Simulation summary

* InAlN<sub>2</sub> (I-42d): r²SCAN (remark: signs depend on the cell's orientation) optical-phonon contribution to the Pockels tensor element r<sub>41</sub> 0.94 pm/V, optical-phonon contribution to the Pockels tensor element r<sub>63</sub> 0.82 pm/V
* Sn<sub>3</sub>GeSe<sub>4</sub> (Pm): r2SCAN and r2SCAN+rVV10 (remark: signs depend on the cell's orientation) optical-phonon contribution to the Pockels tensor element r<sub>33</sub> -3.80 pm/V, optical-phonon contribution to the Pockels tensor element r<sub>11</sub> 2.45 pm/V, optical-phonon contribution to the Pockels tensor element r<sub>62</sub> 0.53 pm/V, optical-phonon contribution to the Pockels tensor element r<sub>31</sub> -0.56 pm/V, optical-phonon contribution to the Pockels tensor element r<sub>51</sub> -0.58 pm/V, optical-phonon contribution to the Pockels tensor element r<sub>23</sub> -0.22 pm/V
* Te<sub>2</sub>SO<sub>7</sub> (Pmn2<sub>1</sub>): r2SCAN and r2SCAN+rVV10 (remark: signs depend on the cell's orientation) optical-phonon contribution to the Pockels tensor element r<sub>33</sub> 7.15 pm/V, optical-phonon contribution to the Pockels tensor element r<sub>51</sub> 6.23 pm/V, optical-phonon contribution to the Pockels tensor element r<sub>13</sub> 2.12 pm/V, optical-phonon contribution to the Pockels tensor element r<sub>23</sub> -0.08 pm/V, optical-phonon contribution to the Pockels tensor element r<sub>42</sub> 0.50 pm/V
* Ga7Te10 (R32): r2SCAN and r2SCAN+rVV10 (remark: signs depend on the cell's orientation) optical-phonon contribution to the Pockels tensor element r<sub>11</sub> 0.23 pm/V, optical-phonon contribution to the Pockels tensor element r<sub>41</sub> 0.29 pm/V
* GeRuS (Pmn2<sub>1</sub>): r²SCAN (remark: signs depend on the cell's orientation) optical-phonon contribution to the Pockels tensor element r<sub>33</sub> 1.20 pm/V, optical-phonon contribution to the Pockels tensor element r<sub>51</sub> 1.48 pm/V, optical-phonon contribution to the Pockels tensor element r<sub>13</sub> 0.63 pm/V, optical-phonon contribution to the Pockels tensor element r<sub>23</sub> 0.93 pm/V, optical-phonon contribution to the Pockels tensor element r<sub>42</sub> 0.61 pm/V
* Ca<sub>3</sub>Lu<sub>4</sub>O<sub>9</sub> (R3): r²SCAN (remark: signs depend on the cell's orientation) optical-phonon contribution to the Pockels tensor element r<sub>11</sub> 1.28 pm/V, optical-phonon contribution to the Pockels tensor element r<sub>33</sub> -1.13 pm/V, optical-phonon contribution to the Pockels tensor element r<sub>51</sub> -0.47 pm/V, optical-phonon contribution to the Pockels tensor element r<sub>22</sub> 0.09 pm/V, optical-phonon contribution to the Pockels tensor element r<sub>13</sub> -0.11 pm/V, optical-phonon contribution to the Pockels tensor element r<sub>41</sub> 0.04 pm/V
* Cu2BeSiS4 (I-42m): r²SCAN (remark: signs depend on the cell's orientation) optical-phonon contribution to the Pockels tensor element r<sub>63</sub> -0.03 pm/V, optical-phonon contribution to the Pockels tensor element r<sub>41</sub> -0.33 pm/V
* HgZnS<sub>2</sub> (Pmn2<sub>1</sub>): r²SCAN (remark: signs depend on the cell's orientation) optical-phonon contribution to the Pockels tensor element r<sub>33</sub> 4.52 pm/V, optical-phonon contribution to the Pockels tensor element r<sub>51</sub> -3.07 pm/V, optical-phonon contribution to the Pockels tensor element r<sub>13</sub> -3.00 pm/V, optical-phonon contribution to the Pockels tensor element r<sub>23</sub> -1.21 pm/V, optical-phonon contribution to the Pockels tensor element r<sub>42</sub> -0.71 pm/V